According to r2SCAN, Ti2CdN (titanium cadmium nitride) (P63/mmc, hexagonal) has a bulk modulus K of 142 GPa.
According to r2SCAN, Li7MnTa8O24 (lithium manganese tantalum oxide) (C2/m, monoclinic) has a bulk modulus K of 127 GPa.
According to r2SCAN+rVV10, intermetallic HfIn (P4/mmm, tetragonal) has a bulk modulus K of 111 GPa.
At the r2SCAN level, ilmenite-type LiAsO3 (R-3, rhombohedral) shows a bulk modulus K of 105 GPa.
According to r2SCAN, intermetallic LaCu2Cd9 (I41/amd, tetragonal) has a bulk modulus K of 74 GPa.
According to r2SCAN+rVV10, Y3N2 (yttrium nitride) (R-3m, rhombohedral) has a bulk modulus K of 102 GPa.
At the r2SCAN level, intermetallic Ca2Cu12Zn5 (R-3m, rhombohedral) shows a bulk modulus K of 106 GPa.
According to r2SCAN, MgZrMo3O12 (magnesium zirconium molybdenum oxide) (Pna21, orthorhombic) has a bulk modulus K of 30 GPa.
According to r2SCAN, intermetallic Ba3PtZn2 (Pnma, orthorhombic) has a bulk modulus K of 20 GPa.
At the r2SCAN level, sulvanite-type VCu3Se4 shows a bulk modulus K of 40 GPa.
At the r2SCAN+rVV10 level, InHgPSe (Pmn21, orthorhombic) shows a bulk modulus K of 57 GPa.
According to r2SCAN+rVV10, SbTe (P-3m1, trigonal) has a bulk modulus K of 33 GPa.
At the r2SCAN+rVV10 level, Na2SrI4 (sodium strontium iodide) (Cmmm, orthorhombic) shows a bulk modulus K of 14 GPa.
According to r2SCAN, Ba3W2O9 (R-3m) has a bulk modulus K of 109 GPa.
According to r2SCAN, V2SiC (P63/mmc, hexagonal) has a bulk modulus K of 220 GPa.
At the r2SCAN level, Ga2ZnGeN4 (I-42m, tetragonal) shows a bulk modulus K of 192 GPa.
According to r2SCAN+U, Fe2Ca3Si4O14 (C2/c, monoclinic) has a bulk modulus K of 103 GPa.
At the r2SCAN+rVV10 level, TaPtTe5 (tantalum platinum telluride) (Cmcm, orthorhombic) shows a bulk modulus K of 37 GPa.
According to r2SCAN, HfTi5C6 (hafnium titanium carbide) (C2/m, monoclinic) has a bulk modulus K of 257 GPa.
At the r2SCAN level, ordered Nd2Zr1.5Ti0.5O7 (R-3m, rhombohedral) shows a bulk modulus K of 181 GPa.
At the r2SCAN level, LiAl3As2Te2 (P-4m2) shows a bulk modulus K of 47 GPa.
At the r2SCAN+D4 level, BiZr4Te3 (bismuth zirconium telluride) (P-6m2, hexagonal) shows a bulk modulus K of 99 GPa.
According to r2SCAN+rVV10, LiTi5Sb3 (lithium titanium antimonide) (P63/mcm, hexagonal) has a bulk modulus K of 104 GPa.
At the r2SCAN level, intermetallic La2Co3 (Cmce, orthorhombic) shows a bulk modulus K of 64 GPa.
At the r2SCAN level, NaAg4F5 (sodium silver fluoride) (I4/m, tetragonal) shows a bulk modulus K of 66 GPa.
At the r2SCAN level, GaBa4SbO8 (Cmmm, orthorhombic) shows a bulk modulus K of 99 GPa.
According to r2SCAN, SnV6O12 (tin vanadium oxide) (R-3, rhombohedral) has a bulk modulus K of 222 GPa.
According to r2SCAN+rVV10, AgSb2Te4 (R-3m, rhombohedral) has a bulk modulus K of 38 GPa.
According to r2SCAN, LaNbSi (P4/nmm) has a bulk modulus K of 71 GPa.
According to r2SCAN, intermetallic Dy2Cu12Ga5 (R-3m, rhombohedral) has a bulk modulus K of 124 GPa.
According to r2SCAN, YInAs2O8 (I-4m2, tetragonal) has a bulk modulus K of 142 GPa.
At the r2SCAN+rVV10 level, Sc4Sb3 (scandium antimonide) (I-43d, cubic) shows a bulk modulus K of 79 GPa.